Simulation summary

[PBEsol] iron cobalt arsenide FeCoAs (#189): density of states within about 0.2 eV of the Fermi level = 0.665 states/eV per atom, spin polarisation near the Fermi level = -71.42 %, largest spin moment on one atom = 1.971 μB, magnetocrystalline anisotropy (positive for an easy axis) = -0.078 meV/atom, magnetocrystalline anisotropy per volume (positive for an easy axis) = -1.059 MJ/m³, orbital moment of the most magnetic element = 0.047 μB
[BLYP] iridium telluride Ir3Te4 (#166), -1.6% isotropic strain within the (11-20) plane: density of states within about 0.2 eV of the Fermi level = 0.899 states/eV per atom
[vdW-DF3-opt1] titanium molybdenum tantalum silicide TiMo2TaSi4 (#25), +2.4% isotropic strain within the (100) plane: density of states within about 0.2 eV of the Fermi level = 0.496 states/eV per atom
[optB88-vdW] strontium titanium hafnium oxide SrTi2HfO6 (#123): density of states within about 0.2 eV of the Fermi level = 0.484 states/eV per atom
[PBEsol] Hf3Nb3Pt2 intermetallic (#25), using the Ta3Nb3Pt2 cell parameters: density of states within about 0.2 eV of the Fermi level = 0.622 states/eV per atom, shear modulus (Hill average) = 103.7 GPa, Young's modulus (Hill average) = 272.0 GPa, Poisson's ratio (Hill average) = 0.311, longitudinal speed of sound in a polycrystal = 5.059 km/s, transverse speed of sound in a polycrystal = 2.649 km/s
[PBEsol] Ta2W3C2N3 (Amm2) (remark: doubtful: the differences between the cells may be largely numerical noise or rounding): density of states within about 0.2 eV of the Fermi level = 0.189 states/eV per atom
[LAK] MgTaBi (P4/nmm), on the lattice of MgHfBi: density of states within about 0.2 eV of the Fermi level = 0.546 states/eV per atom
[PBEsol] Lu3In5 intermetallic (#65): density of states within about 0.2 eV of the Fermi level = 0.491 states/eV per atom, shear modulus (Hill average) = 34.04 GPa, Young's modulus (Hill average) = 87.11 GPa, Poisson's ratio (Hill average) = 0.280, longitudinal speed of sound in a polycrystal = 3.388 km/s, transverse speed of sound in a polycrystal = 1.875 km/s
[HISS+SOC] Ca2Pt2GaSn3 (Cm), at 1.5 GPa: density of states within about 0.2 eV of the Fermi level = 0.240 states/eV per atom
[SCAN] V4Cr intermetallic (#166), uniaxially strained by -3% along [0001], zero transverse strain: density of states within about 0.2 eV of the Fermi level = 1.394 states/eV per atom
[r2SCAN+rVV10] Sc4RhCo2Cd intermetallic (#166): density of states within about 0.2 eV of the Fermi level = 0.662 states/eV per atom, spin polarisation near the Fermi level = -7.31 %, largest spin moment on one atom = 1.530 μB
[PBEsol] titanium palladium germanide TiPdGe (#187): density of states within about 0.2 eV of the Fermi level = 0.552 states/eV per atom, mean Fermi velocity = 3.490 10⁵ m/s, shear modulus (Hill average) = 65.98 GPa, Young's modulus (Hill average) = 174.7 GPa, energy relative to the Pnma structure = 73.28 meV/atom, Poisson's ratio (Hill average) = 0.324
[LDA] Hf4BC3 (#221): density of states within about 0.2 eV of the Fermi level = 0.260 states/eV per atom
[HSE06] YZnIn intermetallic (#12): density of states within about 0.2 eV of the Fermi level = 0.523 states/eV per atom
[BLYP] Cu3AgIn5 intermetallic (#119), +3% shear, axes [001] and [100]: density of states within about 0.2 eV of the Fermi level = 0.329 states/eV per atom
[HSE06] TiAl2 (Cmmm), +2.25% shear strain between [001] and [010]: density of states within about 0.2 eV of the Fermi level = 0.301 states/eV per atom
[r2SCAN+rVV10] Rh2Cu7 intermetallic (#162): density of states within about 0.2 eV of the Fermi level = 0.437 states/eV per atom
[PBEsol+SOC] hafnium titanium phosphide HfTiP (#189), uniaxial [11-20] strain of -0.5%: density of states within about 0.2 eV of the Fermi level = 0.879 states/eV per atom
[PBEsol] LaRuCrSi2 (I-4m2): density of states within about 0.2 eV of the Fermi level = 0.510 states/eV per atom, spin polarisation near the Fermi level = 24.75 %, largest spin moment on one atom = 2.195 μB, magnetocrystalline anisotropy (positive for an easy axis) = -0.003 meV/atom, magnetocrystalline anisotropy per volume (positive for an easy axis) = -0.029 MJ/m³, orbital moment of the most magnetic element = 0.010 μB
[rMS-RPBEl] Ni3RhPt2 intermetallic (#156): density of states within about 0.2 eV of the Fermi level = 1.242 states/eV per atom, spin polarisation near the Fermi level = -33.83 %, largest spin moment on one atom = 0.899 μB
[BEEF-vdW] scandium ruthenium antimonide Sc3Ru4Sb (#166): density of states within about 0.2 eV of the Fermi level = 0.682 states/eV per atom
[AM05] Ru3CuAl4 intermetallic (#47): density of states within about 0.2 eV of the Fermi level = 0.255 states/eV per atom
[PBEsol] TaVNi6 intermetallic (#25): density of states within about 0.2 eV of the Fermi level = 0.763 states/eV per atom
[PBEsol] barium cadmium indium silicide Ba2Cd4InSi3 (#115), using the Ba2Ag4InSi3 cell parameters: density of states within about 0.2 eV of the Fermi level = 0.308 states/eV per atom
[PBEsol] lanthanum magnesium silicide LaMg2Si2 (#164): density of states within about 0.2 eV of the Fermi level = 0.580 states/eV per atom, shear modulus (Hill average) = 27.68 GPa, Young's modulus (Hill average) = 71.84 GPa, elastic constant C11 = 98.63 GPa, elastic constant C12 = 40.90 GPa, elastic constant C13 = 44.02 GPa
[r²SCAN] sodium thallium ruthenium fluoride NaTlRuF6 (#216) (remark: doubtful: the average over energy may be far from the value at the Fermi level itself, and can even change the other way): density of states within about 0.2 eV of the Fermi level = 0.858 states/eV per atom
[PBEsol] Ru4CuAl3 intermetallic (#166): density of states within about 0.2 eV of the Fermi level = 1.002 states/eV per atom
[LDA] ordered Si0.5Sn0.5 (#194): density of states within about 0.2 eV of the Fermi level = 0.510 states/eV per atom, mean Fermi velocity = 10.68 10⁵ m/s, energy relative to the P3m1 structure = 188.9 meV/atom
[LDA] Pt2Ni3Pb4 intermetallic (#156): density of states within about 0.2 eV of the Fermi level = 0.505 states/eV per atom
[PBEsol] FeRu3 intermetallic (#25): density of states within about 0.2 eV of the Fermi level = 0.924 states/eV per atom, mean Fermi velocity = 4.304 10⁵ m/s, shear modulus (Hill average) = 198.0 GPa, Young's modulus (Hill average) = 497.0 GPa, Poisson's ratio (Hill average) = 0.255, longitudinal speed of sound in a polycrystal = 7.124 km/s
[MS0] scandium bismuth sulfide Sc4BiS3 (#139), uniaxial [110] strain of +2%: density of states within about 0.2 eV of the Fermi level = 0.479 states/eV per atom
[PBEsol] ordered FeIr2Ga0.5Al0.5 (#123): density of states within about 0.2 eV of the Fermi level = 0.705 states/eV per atom, spin polarisation near the Fermi level = -70.02 %, largest spin moment on one atom = 3.107 μB, orbital moment of the most magnetic element = 0.072 μB, shear modulus (Hill average) = 95.55 GPa, Young's modulus (Hill average) = 254.8 GPa